Relaxed structures from a DFT study of W on Si's site at the 30° Shockley partial in Si (Fd-3m)

They can include metastable forms and reference structures, such as a clean host or a free molecule. Learned potentials proposed many of the starting structures, and made any amorphous part.

The defect in the dipole's cell (Si575W), relaxed in r2SCAN:
576
Lattice="20.5541 -18.8822 0.9265 19.5229 18.8822 -0.7957 0 0 15.3992" pbc="T T T"
Si 11.989 9.047 -0.321
Si 27.574 9.8 -0.275
Si 16.497 5.895 -0.152
Si 25.381 6.671 -0.173
Si 25.362 9.017 -0.186
Si 14.222 9.848 -0.22
Si 14.241 12.228 -0.214
Si 16.549 3.537 -0.082
Si 23.222 3.53 -0.062
Si 23.171 5.883 -0.121
Si 18.723 6.672 -0.122
Si 18.704 9.029 -0.142
Si 20.93 9.808 -0.137
Si 20.939 12.165 -0.112
Si 23.16 12.947 -0.137
Si 16.494 12.97 -0.129
Si 16.545 15.328 -0.065
Si 23.195 15.304 -0.073
Si 21.015 2.741 -0.038
Si 18.794 16.112 -0.032
Si 12.382 -0.415 0.141
Si 18.919 -0.399 0.086
Si 25.523 -0.418 0.103
Si 14.553 0.39 0.071
Si 21.127 0.387 0.07
Si 27.666 0.47 0.161
Si 12.424 -2.784 0.265
Si 25.758 -2.758 0.27
Si 28.089 -6.655 0.416
Si 10.29 -6.046 0.429
Si 10.286 -3.736 0.433
Si 8.053 -6.746 0.549
Si 30.323 -5.835 0.525
Si 30.347 -3.45 0.489
Si 5.882 -2.78 0.666
Si 32.599 -2.693 0.831
Si 5.959 -0.397 0.842
Si 3.797 0.408 0.93
Si 39.541 -0.403 1.046
Si 37.343 0.4 1.089
Si 4.067 2.764 1.156
Si 6.335 3.53 1.24
Si 32.796 -0.361 1.261
Si 6.378 5.896 1.318
Si 33.098 3.596 1.415
Si 33.124 5.932 1.463
Si 8.627 6.651 1.52
Si 30.886 2.849 1.611
Si 28.717 6.651 1.569
Si 28.698 9.003 1.608
Si 10.876 9.845 1.585
Si 9.191 -0.63 1.715
Si 10.951 2.695 1.681
Si 13.134 5.889 1.681
Si 26.498 5.907 1.748
Si 15.349 9.051 1.722
Si 24.254 9.798 1.749
Si 13.174 3.523 1.764
Si 26.532 3.565 1.814
Si 19.84 5.884 1.814
Si 15.363 6.684 1.753
Si 22.058 6.665 1.804
Si 22.036 9.018 1.786
Si 17.586 9.818 1.777
Si 24.254 12.146 1.771
Si 17.603 12.177 1.799
Si 19.835 12.956 1.82
Si 17.677 2.747 1.868
Si 24.339 2.748 1.868
Si 19.894 3.528 1.876
Si 19.886 15.313 1.886
Si 22.114 16.107 1.873
Si 15.599 -0.402 2.044
Si 22.236 -0.403 2.013
Si 28.814 -0.386 2.036
Si 11.25 0.367 2.037
Si 17.804 0.393 2.01
Si 24.425 0.394 2.007
Si 17.954 -16.117 2.075
Si 20.183 -15.322 2.065
Si 20.234 -12.965 2.141
Si 20.175 -3.539 2.12
Si 15.724 -2.758 2.13
Si 22.393 -2.755 2.131
Si 15.813 -12.169 2.193
Si 22.465 -12.181 2.163
Si 15.816 -9.82 2.222
Si 22.482 -9.821 2.196
Si 18.032 -9.033 2.188
Si 24.715 -9.042 2.247
Si 18.011 -6.68 2.179
Si 24.703 -6.68 2.23
Si 13.569 -5.92 2.237
Si 20.227 -5.894 2.173
Si 13.527 -3.563 2.19
Si 26.894 -3.532 2.241
Si 11.388 -9.092 2.332
Si 26.934 -5.893 2.313
Si 9.173 -2.891 2.324
Si 29.117 -2.715 2.332
Si 30.883 0.61 2.276
Si 29.201 -9.847 2.407
Si 11.376 -6.749 2.361
Si 31.454 -6.657 2.474
Si 6.947 -5.969 2.493
Si 6.965 -3.628 2.541
Si 33.701 -5.894 2.652
Si 33.753 -3.532 2.722
Si 7.26 0.361 2.694
Si 36.019 -2.768 2.806
Si 2.722 -0.406 2.843
Si 0.533 0.4 2.887
Si 36.289 -0.413 3.014
Si 34.123 0.388 3.094
Si 7.479 2.704 3.148
Si 34.197 2.764 3.286
Si 32.025 6.707 3.41
Si 9.749 3.434 3.537
Si 29.792 3.704 3.517
Si 9.753 5.828 3.48
Si 29.787 6.01 3.532
Si 11.992 9.038 3.539
Si 11.987 6.655 3.582
Si 14.231 9.82 3.645
Si 27.592 9.78 3.567
Si 14.317 2.74 3.732
Si 27.65 2.776 3.728
Si 16.489 5.896 3.699
Si 23.179 5.886 3.729
Si 18.718 6.671 3.73
Si 25.389 6.681 3.68
Si 18.702 9.029 3.708
Si 25.368 9.026 3.665
Si 20.929 9.81 3.714
Si 14.256 12.186 3.662
Si 20.943 12.167 3.737
Si 16.498 12.957 3.732
Si 23.167 12.951 3.711
Si 21.021 2.745 3.813
Si 16.541 3.534 3.771
Si 23.229 3.533 3.79
Si 16.557 15.315 3.803
Si 23.214 15.308 3.772
Si 18.796 16.108 3.828
Si 18.943 -0.395 3.937
Si 21.141 0.392 3.931
Si 27.686 0.411 3.91
Si 21.275 -16.114 3.982
Si 16.881 -15.315 4.027
Si 23.519 -15.322 4.013
Si 19.055 -2.75 4.035
Si 12.231 -0.432 4.047
Si 25.517 -0.398 3.956
Si 14.444 0.387 3.954
Si 16.915 -12.96 4.099
Si 23.575 -12.962 4.09
Si 19.134 -12.174 4.076
Si 19.142 -9.818 4.11
Si 21.366 -9.034 4.118
Si 21.347 -6.678 4.107
Si 16.9 -5.895 4.105
Si 23.572 -5.898 4.139
Si 16.848 -3.542 4.056
Si 23.52 -3.542 4.08
Si 12.418 -2.781 4.122
Si 25.739 -2.746 4.128
Si 25.817 -12.187 4.16
Si 12.507 -9.844 4.235
Si 25.842 -9.819 4.185
Si 14.711 -9.036 4.157
Si 14.691 -6.687 4.152
Si 28.082 -9.038 4.304
Si 28.091 -6.658 4.262
Si 10.249 -5.93 4.284
Si 10.228 -3.566 4.295
Si 30.346 -3.451 4.31
Si 8.053 -6.75 4.395
Si 30.329 -5.837 4.359
Si 5.922 -2.801 4.509
Si 32.636 -2.729 4.641
Si 6.135 -0.436 4.632
Si 3.927 0.389 4.735
Si 30.948 0.607 4.727
Si 39.513 -0.406 4.932
Si 33.006 -0.402 4.996
Si 37.329 0.4 4.985
Si 4.085 2.754 4.995
Si 6.347 3.519 5.074
Si 33.138 3.612 5.235
Si 6.385 5.889 5.16
Si 33.141 5.947 5.31
Si 30.938 2.863 5.351
Si 8.63 6.65 5.366
Si 10.872 9.855 5.436
Si 10.923 2.68 5.547
Si 13.125 5.876 5.539
Si 28.701 6.709 5.501
Si 28.691 9.044 5.499
Si 13.157 3.505 5.621
Si 26.5 5.901 5.6
Si 15.358 6.67 5.612
Si 15.352 9.036 5.586
Si 22.037 9.018 5.636
Si 17.588 9.811 5.632
Si 24.253 9.8 5.599
Si 24.25 12.146 5.626
Si 29.007 -0.349 5.731
Si 24.344 2.749 5.724
Si 17.682 2.751 5.716
Si 19.898 3.531 5.726
Si 26.541 3.55 5.652
Si 19.842 5.886 5.663
Si 22.061 6.665 5.654
Si 17.609 12.17 5.655
Si 19.84 12.954 5.672
Si 19.895 15.312 5.738
Si 22.124 16.107 5.719
Si 17.83 0.397 5.845
Si 17.96 -16.114 5.935
Si 20.187 -15.316 5.922
Si 15.634 -0.4 5.858
Si 22.248 -0.398 5.88
Si 24.442 0.398 5.873
Si 20.237 -12.959 5.995
Si 15.827 -12.157 6.039
Si 22.467 -12.172 6.016
Si 22.486 -9.813 6.047
Si 18.038 -9.026 6.041
Si 18.013 -6.674 6.034
Si 20.229 -5.89 6.026
Si 13.536 -3.56 6.041
Si 20.175 -3.535 5.975
Si 15.733 -2.755 5.974
Si 22.39 -2.751 5.986
Si 11.092 0.345 5.987
Si 15.823 -9.809 6.073
Si 24.72 -9.031 6.098
Si 24.714 -6.668 6.078
Si 13.577 -5.914 6.083
Si 26.92 -3.507 6.082
Si 11.389 -9.077 6.167
Si 11.381 -6.74 6.168
Si 26.948 -5.874 6.156
Si 29.154 -2.681 6.157
Si 29.201 -9.848 6.256
Si 31.444 -6.641 6.327
Si 6.945 -5.981 6.349
Si 9.147 -2.884 6.302
Si 6.948 -3.639 6.42
Si 33.696 -5.897 6.506
Si 33.746 -3.535 6.571
Si 2.783 -0.405 6.648
Si 7.095 0.39 6.647
Si 36.006 -2.763 6.659
Si 0.591 0.399 6.707
Si 36.204 -0.401 6.892
Si 9.144 -0.629 6.957
Si 34.019 0.428 6.97
Si 7.449 2.723 7.019
Si 34.175 2.787 7.141
Si 9.745 5.835 7.333
Si 32.033 6.709 7.26
Si 9.733 3.444 7.394
Si 29.866 3.534 7.362
Si 29.837 5.891 7.38
Si 11.981 6.661 7.434
Si 11.989 9.046 7.389
Si 27.578 9.797 7.441
Si 25.383 6.675 7.527
Si 25.363 9.021 7.514
Si 14.228 9.829 7.499
Si 14.25 12.2 7.52
Si 14.33 2.739 7.58
Si 27.671 2.77 7.565
Si 16.548 3.538 7.622
Si 23.228 3.528 7.643
Si 16.496 5.896 7.553
Si 23.175 5.882 7.582
Si 18.723 6.672 7.581
Si 18.705 9.029 7.562
Si 20.93 9.809 7.566
Si 20.939 12.165 7.591
Si 23.16 12.949 7.565
Si 16.497 12.962 7.58
Si 23.195 15.305 7.63
Si 27.865 0.425 7.659
Si 21.021 2.743 7.665
Si 16.552 15.32 7.653
Si 18.799 16.11 7.677
Si 21.292 -16.114 7.828
Si 12.38 -0.415 7.843
Si 18.932 -0.394 7.801
Si 25.653 -0.385 7.768
Si 14.55 0.39 7.775
Si 21.144 0.39 7.796
Si 16.872 -15.314 7.88
Si 23.533 -15.323 7.855
Si 23.582 -12.962 7.936
Si 19.135 -12.171 7.929
Si 16.844 -3.537 7.91
Si 23.536 -3.53 7.927
Si 19.052 -2.748 7.89
Si 16.914 -12.958 7.951
Si 25.824 -12.189 8.005
Si 19.147 -9.815 7.961
Si 25.846 -9.818 8.033
Si 14.709 -9.037 8.009
Si 21.371 -9.029 7.969
Si 14.684 -6.687 8.006
Si 21.356 -6.671 7.957
Si 16.895 -5.892 7.959
Si 23.582 -5.888 7.987
Si 12.424 -2.785 7.966
Si 25.762 -2.735 7.968
Si 12.496 -9.828 8.087
Si 28.091 -6.647 8.11
Si 10.291 -6.047 8.133
Si 10.286 -3.737 8.134
Si 28.084 -9.031 8.153
Si 30.32 -5.807 8.214
Si 30.347 -3.408 8.161
Si 8.055 -6.749 8.256
Si 5.882 -2.783 8.366
Si 32.625 -2.702 8.478
Si 5.956 -0.399 8.543
Si 3.793 0.408 8.633
Si 39.561 -0.406 8.755
Si 37.372 0.397 8.801
Si 32.91 -0.375 8.87
Si 4.067 2.764 8.857
Si 6.335 3.532 8.94
Si 6.378 5.899 9.018
Si 33.126 3.603 9.109
Si 33.139 5.938 9.163
Si 8.626 6.656 9.22
Si 30.926 2.842 9.321
Si 28.723 6.66 9.329
Si 28.701 9.01 9.34
Si 10.87 9.864 9.287
Si 9.188 -0.63 9.414
Si 10.95 2.695 9.381
Si 13.134 5.887 9.383
Si 26.507 5.901 9.436
Si 15.352 9.045 9.437
Si 24.255 9.797 9.45
Si 13.172 3.521 9.465
Si 26.547 3.557 9.485
Si 19.841 5.884 9.515
Si 15.363 6.68 9.461
Si 22.059 6.665 9.505
Si 22.038 9.018 9.487
Si 17.587 9.818 9.482
Si 24.255 12.146 9.472
Si 17.603 12.177 9.508
Si 19.836 12.957 9.525
Si 17.679 2.747 9.569
Si 24.36 2.744 9.567
Si 19.896 3.529 9.576
Si 19.885 15.314 9.594
Si 22.113 16.108 9.578
Si 15.598 -0.402 9.747
Si 22.323 -0.392 9.717
Si 28.918 -0.311 9.677
Si 11.246 0.366 9.738
Si 17.803 0.393 9.714
Si 24.551 0.396 9.707
Si 17.968 -16.117 9.778
Si 20.193 -15.318 9.767
Si 20.24 -12.961 9.844
Si 20.186 -3.53 9.822
Si 15.725 -2.757 9.832
Si 22.407 -2.746 9.835
Si 15.825 -12.161 9.892
Si 22.47 -12.175 9.864
Si 15.824 -9.813 9.923
Si 22.488 -9.814 9.897
Si 18.039 -9.026 9.889
Si 24.721 -9.03 9.947
Si 18.019 -6.673 9.88
Si 24.712 -6.665 9.928
Si 13.57 -5.917 9.942
Si 20.237 -5.885 9.874
Si 13.528 -3.561 9.893
Si 26.901 -3.504 9.94
Si 31.039 0.585 9.883
Si 11.391 -9.085 10.046
Si 26.945 -5.872 10.006
Si 9.173 -2.891 10.025
Si 29.121 -2.648 10.01
Si 29.2 -9.84 10.106
Si 11.377 -6.744 10.068
Si 31.445 -6.626 10.171
Si 6.947 -5.969 10.197
Si 6.965 -3.628 10.243
Si 33.689 -5.86 10.36
Si 33.705 -3.484 10.423
Si 7.259 0.362 10.393
Si 35.997 -2.757 10.508
Si 2.721 -0.405 10.552
Si 0.531 0.401 10.601
Si 36.3 -0.412 10.724
Si 34.137 0.389 10.772
Si 7.479 2.705 10.848
Si 34.211 2.757 10.979
Si 32.032 6.686 11.115
Si 9.748 3.436 11.237
Si 9.753 5.83 11.178
Si 11.99 9.045 11.234
Si 29.854 3.589 11.272
Si 29.824 5.925 11.262
Si 11.986 6.66 11.28
Si 14.224 9.839 11.347
Si 27.59 9.786 11.283
Si 14.317 2.738 11.431
Si 27.661 2.822 11.408
Si 16.491 5.891 11.401
Si 23.182 5.881 11.427
Si 18.719 6.67 11.43
Si 25.394 6.67 11.373
Si 18.704 9.028 11.409
Si 25.369 9.019 11.363
Si 20.93 9.809 11.414
Si 14.241 12.215 11.365
Si 20.944 12.167 11.438
Si 16.49 12.969 11.433
Si 23.168 12.95 11.412
Si 21.028 2.743 11.51
Si 16.541 3.532 11.472
Si 23.236 3.528 11.484
Si 16.536 15.328 11.505
Si 23.216 15.308 11.473
Si 18.782 16.112 11.53
Si 18.959 -0.397 11.628
Si 21.165 0.389 11.614
Si 27.88 0.507 11.616
Si 21.278 -16.113 11.686
Si 16.887 -15.312 11.725
Si 23.521 -15.319 11.715
Si 19.056 -2.751 11.734
Si 12.227 -0.432 11.747
Si 25.682 -0.379 11.678
Si 14.44 0.386 11.652
Si 16.916 -12.963 11.8
Si 23.578 -12.959 11.792
Si 19.135 -12.171 11.779
Si 19.146 -9.815 11.811
Si 21.371 -9.027 11.819
Si 21.357 -6.669 11.808
Si 16.9 -5.899 11.806
Si 23.586 -5.883 11.841
Si 16.848 -3.545 11.756
Si 23.54 -3.524 11.783
Si 12.416 -2.78 11.823
Si 25.768 -2.729 11.836
Si 25.82 -12.181 11.86
Si 12.51 -9.861 11.941
Si 25.845 -9.811 11.885
Si 14.71 -9.047 11.86
Si 14.692 -6.695 11.855
Si 28.085 -9.028 12.004
Si 28.083 -6.643 11.96
Si 10.247 -5.928 11.989
Si 10.227 -3.565 11.997
Si 30.307 -3.386 12.008
Si 8.051 -6.745 12.104
Si 30.312 -5.808 12.058
W 30.507 -0.526 12.109
Si 5.922 -2.798 12.209
Si 32.53 -2.556 12.285
Si 6.137 -0.434 12.332
Si 3.93 0.391 12.438
Si 39.495 -0.403 12.645
Si 32.831 -0.159 12.66
Si 37.303 0.408 12.702
Si 4.086 2.756 12.696
Si 6.349 3.522 12.773
Si 30.857 2.246 12.935
Si 32.995 3.414 12.913
Si 6.387 5.892 12.859
Si 33.074 5.806 13.001
Si 8.632 6.655 13.064
Si 10.872 9.866 13.127
Si 10.924 2.681 13.246
Si 13.125 5.877 13.234
Si 28.713 6.673 13.197
Si 28.696 9.018 13.198
Si 13.158 3.506 13.318
Si 26.537 3.549 13.35
Si 26.499 5.897 13.299
Si 15.357 6.673 13.308
Si 22.061 6.663 13.349
Si 15.35 9.04 13.279
Si 22.037 9.016 13.334
Si 17.586 9.814 13.329
Si 24.253 9.795 13.297
Si 24.251 12.142 13.324
Si 17.683 2.747 13.413
Si 24.343 2.747 13.422
Si 19.898 3.529 13.421
Si 19.843 5.884 13.36
Si 17.607 12.174 13.35
Si 19.839 12.956 13.369
Si 19.892 15.314 13.433
Si 22.123 16.108 13.416
Si 17.829 0.394 13.531
Si 24.468 0.393 13.543
Si 17.955 -16.108 13.638
Si 20.184 -15.315 13.625
Si 15.633 -0.402 13.55
Si 22.263 -0.403 13.56
Si 20.237 -12.957 13.696
Si 15.771 -12.234 13.737
Si 22.468 -12.169 13.716
Si 22.49 -9.808 13.747
Si 18.015 -9.057 13.74
Si 18.001 -6.696 13.733
Si 20.221 -5.902 13.725
Si 13.534 -3.565 13.74
Si 20.171 -3.544 13.672
Si 15.73 -2.758 13.672
Si 22.389 -2.757 13.684
Si 11.093 0.347 13.687
Si 15.794 -9.865 13.772
Si 24.725 -9.022 13.799
Si 24.724 -6.654 13.781
Si 13.575 -5.919 13.782
Si 26.955 -3.479 13.778
Si 28.957 -0.234 13.817
Si 11.388 -9.087 13.866
Si 11.38 -6.748 13.867
Si 26.962 -5.855 13.864
Si 29.208 -2.609 13.923
Si 29.202 -9.841 13.954
Si 31.439 -6.623 14.02
Si 6.941 -5.972 14.049
Si 9.147 -2.881 14.002
Si 6.947 -3.632 14.12
Si 33.667 -5.81 14.179
Si 33.675 -3.408 14.246
Si 2.781 -0.405 14.348
Si 7.098 0.392 14.346
Si 35.972 -2.738 14.353
Si 0.589 0.401 14.408
Si 36.124 -0.38 14.593
Si 9.147 -0.627 14.658
Si 33.901 0.444 14.713
Si 7.451 2.724 14.718
Si 34.14 2.788 14.842
Si 29.893 3.357 14.949
Si 32.013 6.657 14.943
Si 9.747 5.837 15.031
Si 29.843 5.769 15.038
Si 9.735 3.446 15.092
Si 11.983 6.662 15.128
Si 14.33 2.739 15.277
Si 27.646 2.799 15.289
Si 21.29 -16.113 15.528
Si 16.848 -15.319 15.578
Si 23.531 -15.323 15.555
Si 16.9 -12.969 15.65
Si 23.582 -12.963 15.635
Si 19.123 -12.178 15.626
Si 16.838 -3.546 15.606
Si 23.529 -3.543 15.624
Si 19.046 -2.754 15.585
Si 25.824 -12.191 15.704
Si 19.139 -9.823 15.659
Si 25.845 -9.821 15.733
Si 14.696 -9.062 15.704
Si 21.364 -9.036 15.667
Si 14.677 -6.705 15.702
Si 21.348 -6.68 15.655
Si 16.886 -5.903 15.655
Si 23.574 -5.898 15.688
Si 12.486 -9.866 15.778
Si 28.083 -9.036 15.853
